First-principles data

When MgIn2Te4 (I-4) is calculated with r²SCAN+rVV10, the bulk modulus B is 28 GPa.

When Na$_{2}$Mn(SeO$_{4}$)$_{2}$·2H$_{2}$O (P2$_{1}$/c, no. 14) is calculated with r²SCAN+U, the bulk modulus B is 42 GPa.

We ran r2SCAN on the sodium iron selenide NaFeSe$_{2}$ (Fddd, no. 70) and found that its bulk modulus B is 23 GPa.

We ran PBEsol on full-Heusler Co$_{2}$TiSn and found that its bulk modulus B is 187 GPa.

We ran r2SCAN on the copper manganese iron oxide CuMnFeO$_{3}$ (P2$_{1}$/m, no. 11) and found that its bulk modulus B is 140 GPa.

When the strontium nickel fluoride SrNiF$_{6}$ (R$\bar{3}$, no. 148) is calculated with r2SCAN, the bulk modulus B is 29 GPa.

We ran r²SCAN+rVV10 on HfOs (Pm-3m) and found that its bulk modulus B is 242 GPa.

We ran r2SCAN on Li3FeN2 (Ibam) and found that its bulk modulus B is 94 GPa.

When the manganese vanadium fluoride MnVF$_{4}$ (Cmmm, no. 65) is calculated with r²SCAN+U, the bulk modulus B is 99 GPa.

We ran r2SCAN on BeScON (Pca2$_{1}$, no. 29) and found that its bulk modulus B is 197 GPa.

We ran r2SCAN on the Co-Pt-Be compound CoPt$_{4}$Be$_{3}$ (P4/mmm, no. 123) and found that its bulk modulus B is 222 GPa.

In experiments on Fe0.92O (alloy, NaCl structure (B1), Fm-3m), the bulk modulus is 147 GPa (298 K, isothermal, hydrostatic in neon, pressure derivative fixed at 4, x-ray diffraction compression). When Fe23O25 (P-1) is calculated with r²SCAN+U, the bulk modulus B is 170 GPa.

We ran r2SCAN on SiB12C2 (Cm) and found that its bulk modulus B is 231 GPa.

Experiment gives Fe3O4 (magnetite (spinel), Fd-3m) a bulk modulus of 183 GPa (298 K, K' fixed at 4.0). We ran r²SCAN+U on Fe3O4 (P21/m) and found that its bulk modulus B is 171 GPa.

When Na$_{2}$Mg$_{6}$(CO$_{3}$)$_{7}$ (P$\bar{3}$c1, no. 165) is calculated with r2SCAN, the bulk modulus B is 104 GPa.

We ran r2SCAN on ReSi$_{18}$N$_{30}$H$_{11}$ (P1, no. 1) and found that its bulk modulus B is 115 GPa.